First-principles data

According to r2SCAN+rVV10, Fe₂Sr₃O₅ in Immm has a magnetic moment of 0.00 Bohr magnetons per atom.